[r2SCAN+D4] NbSeI (space group R3m) (remark: the magnetic order is undecided): max. atomic moment = 0.45 μB, μ0M = 0.07 T, magnetic energy difference ΔE = E_other − EFM (lowest-energy other order) = 0.0 meV per magnetic atom
[r²SCAN] orthorhombic CoMn2Li5P2H4 (space group Fmmm, #69): max. atomic moment = 3.78 μB, μ0M = 0.00 T, absolute spin polarisation at the Fermi level = 0.0 %
[r²SCAN] hexagonal Be2Fe6Nb4Y (space group P6/mmm, #191): max. atomic moment = 2.28 μB, μ0M = 0.66 T, absolute spin polarisation at the Fermi level = 6 %, magnetic energy difference ΔE = E_other − EFM (lowest-energy other order) = 4 meV per magnetic atom
[r²SCAN] O3-type CrNaO2: max. atomic moment = 2.41 μB, μ0M = 0.00 T, magnetic energy difference ΔE = E_other − EFM (lowest-energy other order) = -31.9 meV per magnetic atom
[r2SCAN+U] monoclinic Cr2Te4O11 (space group P2_1/c, #14): max. atomic moment = 2.41 μB, μ0M = 0.00 T, magnetic energy difference ΔE = E_other − EFM (lowest-energy other order) = -2 meV per magnetic atom
[GGA-PBEsol] rhombohedral Al3FeO6 (space group R3, #146): max. atomic moment = 3.69 μB, μ0M = 0.00 T, magnetic energy difference ΔE = E_other − EFM (lowest-energy other order) = -7 meV per magnetic atom
[r²SCAN] monoclinic Ag4Mg5Gd (space group C2/m, #12) (remark: the magnetic order is undecided): max. atomic moment = 7.33 μB, μ0M = 0.00 T, absolute spin polarisation at the Fermi level = 0.0 %, magnetic energy difference ΔE = E_other − EFM (lowest-energy other order) = -1 meV per magnetic atom
[r2SCAN+rVV10] orthorhombic ReSnCl8 (space group Immm, #71) (remark: the magnetic order is undecided): max. atomic moment = 0.59 μB, μ0M = 0.05 T